With r²SCAN with hybrid band edges, we obtain for amorphous Sc0.5Tb0.5O1.09N0.27 on InP (remark: a learned potential made the glass; this method failed its lab check; 4f levels left out) a conduction band offset (CBO, Sc$_{0.5}$Tb$_{0.5}$O$_{1.09}$N$_{0.27}$ minus InP) of 1.985 eV and a valence band offset (VBO, barrier for holes from InP into Sc$_{0.5}$Tb$_{0.5}$O$_{1.09}$N$_{0.27}$) of 0.758 eV.

With r²SCAN+rVV10 with HSE06 band edges, we obtain for PdTe$_2$/monolayer GaTe (remark: this method failed a lab check: a barrier's change between two contacts, against spectra) a Φ$_{Bn}$ of 1.071 eV and a Φ$_{Bp}$ of 1.051 eV.

Calculations on VPd$_3$ in contact with ZnO (10$\bar{1}$0) with r²SCAN with HSE06 band edges (remark: this method failed its lab check) yield a Φ$_{Bn}$ of -0.20 eV and a Φ$_{Bp}$ of 2.70 eV.

With r²SCAN+rVV10 with HSE06 band edges, we obtain for Cu (111)/anatase-structured TiO$_2$ (101) a Φ$_{Bn}$ of 0.21 eV.

With r²SCAN+rVV10 with HSE06 band edges, we obtain for monolayer PtSe2 on Zn(0001) (remark: this method failed a lab check: a barrier's change between two contacts, against spectra) a Φ$_{Bn}$ of 0.601 eV and a Φ$_{Bp}$ of 1.14 eV.

Calculations on TiAl on Ga2AsSb(001) with r²SCAN with HSE06 band edges (remark: this method failed a lab check: a barrier's change between two contacts on one III–V crystal; this method failed a lab check: a barrier's change between two nitrides or other such compounds on Si or Ge) yield a Φ$_{Bn}$ of 0.13 eV and a Φ$_{Bp}$ of 0.28 eV.

Calculations on amorphous In0.7La0.3O1.5 on 4H-SiC with r²SCAN with hybrid band edges (remark: a learned potential made the glass; this method failed a lab check: barrier for electrons) yield a conduction band offset (CBO, In$_{0.7}$La$_{0.3}$O$_{1.5}$ minus 4H-SiC) of -1.782 eV.

With r²SCAN, we obtain for Al_Si at the TiSi(101)/Si(001) interface (1.69×10¹⁴ per cm²) (remark: an idealized interface; this method failed its lab check) a Φ$_{Bn}$ of 0.52 eV and a SBH for holes of 0.26 eV.

With r²SCAN with HSE06 band edges, we obtain for NbRh$_3$ in contact with 4H-SiC (000$\bar{1}$) (remark: this method failed its lab check) a Φ$_{Bn}$ of 1.08 eV and a Φ$_{Bp}$ of 2.05 eV.

Calculations on HfC in contact with α-Ga$_2$O$_3$ (0001) with r²SCAN with HSE06 band edges (remark: this method failed its lab check) yield a Φ$_{Bn}$ of -0.16 eV and a Φ$_{Bp}$ of 4.79 eV.

Calculations on In in contact with ZnSe (001) with r²SCAN with HSE06 band edges (remark: this method failed a lab check: a barrier's change between two contacts on one III–V crystal; this method failed a lab check: a barrier's change between two nitrides or other such compounds on Si or Ge) yield a Φ$_{Bn}$ of 0.77 eV and a Φ$_{Bp}$ of 1.52 eV. In the lab, In on ZnSe shows a Schottky barrier for electrons of 0.91 eV (300 K).

With HSE06, we obtain for S_Si at the MoSi$_2$(001)/Si(110) interface (1.59×10¹⁴ per cm²) (remark: an idealized interface; the same calculation in r2SCAN failed its lab check) a Φ$_{Bn}$ of 0.59 eV and a SBH for holes of 0.56 eV.

With r²SCAN with hybrid band edges, we obtain for amorphous Ga1O1.29N0.14 on InAs (remark: a learned potential made the glass; this method failed its lab check) a conduction band offset (CBO, Ga$_1$O$_{1.29}$N$_{0.14}$ minus InAs) of 1.185 eV and a valence band offset (VBO, barrier for holes from InAs into Ga$_1$O$_{1.29}$N$_{0.14}$) of 2.867 eV.

With r²SCAN+rVV10 with HSE06 band edges, we obtain for In(101) on ZrO2(210) (polar orthorhombic hafnia structure) a Φ$_{Bn}$ of 1.49 eV.

Calculations on Fm-3m Ir(111) on Fm-3m HfO2(111) with r²SCAN+rVV10 with HSE06 band edges (remark: this method failed a lab check: a barrier's change between two metals on one substrate) yield a Φ$_{Bn}$ of 2.64 eV and a Φ$_{Bp}$ of 2.79 eV.

Calculations on the hexagonal WN (10$\bar{1}$0)/cubic BaS (100) interface with r²SCAN+rVV10 with HSE06 band edges (remark: this method failed a lab check: a barrier's change between two metals on one substrate) yield a Φ$_{Bn}$ of 1.30 eV and a Φ$_{Bp}$ of 1.76 eV.

Calculations on the β′-TaRu (101)/orthorhombic CaSc$_2$O$_4$ (001) interface with r²SCAN+rVV10 with HSE06 band edges (remark: this method failed a lab check: a barrier's change between two metals on one substrate) yield a Φ$_{Bn}$ of 0.51 eV and a Φ$_{Bp}$ of 4.68 eV.

With r²SCAN with HSE06 band edges, we obtain for ScGa in contact with 3C-SiC (100) (remark: this method failed its lab check) a Φ$_{Bn}$ of 0.25 eV and a Φ$_{Bp}$ of 1.97 eV.

With r²SCAN+rVV10 with HSE06 band edges, we obtain for the bcc Nb (110)/tetragonal Ga$_2$AsP (100) [zincblende (110)] interface (remark: this method failed a lab check: a barrier's change between two metals on one substrate) a Φ$_{Bn}$ of 0.84 eV and a Φ$_{Bp}$ of 0.92 eV.

With r²SCAN with HSE06 band edges, we obtain for Cu$_3$Se$_2$ in contact with SiGe (100) (remark: this method failed its lab check) a Φ$_{Bn}$ of 0.87 eV and a Φ$_{Bp}$ of 0.16 eV.

Calculations on Y$_3$Si$_5$ in contact with Si (110), with segregated Se with r²SCAN with HSE06 band edges (remark: this method failed its lab check) yield a Φ$_{Bn}$ of 0.51 eV and a Φ$_{Bp}$ of 0.61 eV.

With r²SCAN+rVV10 with HSE06 band edges, we obtain for In (001)/monolayer TiS$_3$ (remark: this method failed a lab check: a barrier's change between two contacts, against spectra) a Φ$_{Bn}$ of 0.192 eV and a Φ$_{Bp}$ of 0.923 eV.

With r²SCAN with HSE06 band edges, we obtain for VN on ZnO(0001) (remark: this method failed its lab check) a Φ$_{Bn}$ of 0.29 eV and a Φ$_{Bp}$ of 2.21 eV.

With r²SCAN with HSE06 band edges, we obtain for NbH$_2$ in contact with c-BN (001) (remark: this method failed its lab check) a Φ$_{Bn}$ of 2.96 eV and a Φ$_{Bp}$ of 2.82 eV.